First-principles data

| compound | space group | system | theory | remark | substitution energy [eV] |
|---|---|---|---|---|---|
| Sb4S3Te3 | P1 | Br substituting for Te (site 3 of 3), 1 in 9 | optB88-vdW | doubtful: it includes the strain energy of another functional's geometry | -0.5 |
| Y3Si2I | P-3m1, trigonal | Sb dopant on a Si site, 1 in 8 | SevenNet-0 (machine-learned potential) | doubtful: it relaxed to a cell whose proportions differ from the given one's by over 8% | -1.1 |
| CsKAgScCl6 | F-43m | Mg substituting for Ag, 1 in 4 | r2SCAN meta-GGA | - | -1.3 |
| PdTa2S3Se3 | - | Bi dopant on a Se site (site 1 of 3) in a sheet, 1 in 9 | DFT-LDA | doubtful: it includes the strain energy of another functional's geometry | 1.4 |
| Hf3ZrS7Se | P1, triclinic | Nb dopant on a Hf site (site 2 of 3), 1 in 6 | PBE+D3(BJ) | - | 2.1 |
| GeSi7 | R3, rhombohedral | Sb dopant on a Ge site, 1 in 4 | SevenNet-0 (machine-learned potential) | - | 0.0 |
| InAl2N3 | P3m1, trigonal | Si dopant on an Al site (site 2 of 4), 1 in 12 | r2SCAN meta-GGA | - | 1.9 |
| Ga4PAs3 | R3m, rhombohedral | Ge dopant on a Ga site (site 4 of 4), under -0.5% of biaxial strain in the (0001) plane ({111} on the underlying cubic axes), 1 in 16 | SevenNet-0+D3(BJ) (machine-learned potential) | - | 0.6 |
| Zr5C2N3 | R-3m, rhombohedral | Cl dopant on a C site, 1 in 8 | PET-OMAD-S (machine-learned potential) | - | 1.4 |
| In3GaTe2Se2 | P3m1, trigonal | Cd dopant on an In site (next to 1 In and 3 Te), 1 in 12 | PET-OMat-S+D3(BJ) (machine-learned potential) | - | 0.5 |
| MgSe2O5 (magnesium diselenite) | Pbcn, orthorhombic | S dopant on a Se site, 1 in 8 | MACE-MPA-0+D3(BJ) (machine-learned potential) | - | -1.0 |
| InGaSSe | - | Cd dopant on an In site in a sheet, 1 in 9 | BLYP+D3 | doubtful: it includes the strain energy of another functional's geometry | 0.7 |
| In3PAs2 | Pmm2, orthorhombic | S dopant on a P site, 1 in 4 | SCAN | doubtful: it includes the strain energy of another functional's geometry | -0.1 |
| Si2CGe | P-4m2 | P substituting for C, 1 in 8 | DFT-LDA | doubtful: it includes the strain energy of another functional's geometry | -1.3 |
| InS | Pnnm | Cd substituting for In, 1 in 16 | r2SCAN meta-GGA | - | 1.3 |
| sinoite (disilicon dinitride oxide) | - | Sb dopant on a Si site, 1 in 12 | LAK | doubtful: it includes the strain energy of another functional's geometry | 6.4 |
| Ca3AsCl3 | Pm-3m, cubic | Se dopant on a Cl site, 1 in 12 | r2SCAN meta-GGA | - | 2.5 |
| TiAl (titanium monoaluminide) | P-3m1, trigonal | Nb dopant on a Ti site, 1 in 18 | PET-OMat-S (machine-learned potential) | - | 0.3 |
| Mg2CdZnO4 | Cm, monoclinic | Ga dopant on a Cd site (site 2 of 2), 1 in 4 | PET-MAD-S 1.6 (machine-learned potential) | - | -0.9 |
| ZrGeTe4 | Cmc2_1, orthorhombic | Bi dopant on a Te site (site 1 of 4), 1 in 24 | r2SCAN+D3(BJ)-ATM | doubtful | 1.0 |
| Nb3B2 | P4/mbm, tetragonal | C dopant on a B site, 1 in 12 | DFT (PBEsol) | doubtful: it includes the strain energy of another functional's geometry | 1.0 |
| ScTaO4 (scandium orthotantalate) | I-4m2, tetragonal | Cl dopant on an O site (next to 1 Sc and 2 Ta), 1 in 20 | revPBE | doubtful: it includes the strain energy of another functional's geometry | 3.7 |
| Ge3Si | P3m1, trigonal | Al dopant on a Si site, 1 in 9 | PET-OMat-S (machine-learned potential) | - | 0.1 |
| inverse spinel magnesium orthostannate | Imma, orthorhombic | Ga dopant on a Sn site, 1 in 4 | PET-OMat-S (machine-learned potential) | - | 1.4 |
| Ag2O (disilver oxide) | P4_2/nnm, tetragonal | N dopant on an O site, under -1.6% of biaxial strain in the (001) plane, 1 in 8 | DFT-LDA | doubtful: it includes the strain energy of another functional's geometry | 2.4 |
| Cu2HgBr4 | I-42m | Ag substituting for Hg, 1 in 5 | MACE-MPA-0 (machine-learned potential) | - | -0.1 |
| BaMn2P2 | I4/mmm, tetragonal | As dopant on a P site, 1 in 10 | SevenNet-l3i5 (machine-learned potential) | - | 0.6 |
| Ru2GeSi | P2_1, monoclinic | Rh dopant on a Ru site (next to 3 Ge, 6 Ru and 4 Si), 1 in 16 | r2SCAN meta-GGA | doubtful: it includes the strain energy of another functional's geometry | -0.1 |
| cubic lanthanum sesquioxide | Ia-3, cubic | Lu dopant on a La site (site 2 of 2), 1 in 16 | DFT (PBEsol) | - | 0.0 |
| Ag | Fm-3m | Mn substituting for Ag, 1 in 27 | DFT (PBEsol) | - | 0.7 |
| In2NAs | R3m, rhombohedral | C dopant on a N site, under -2% of biaxial strain in the (0001) plane (on the ordered crystal's own axes), 1 in 7 | PBE+D3(BJ) | doubtful: it includes the strain energy of another functional's geometry | 1.5 |
| W3MoO12 | P4, tetragonal | Ta dopant on a W site (site 1 of 3), 1 in 6 | r2SCAN meta-GGA | - | -0.2 |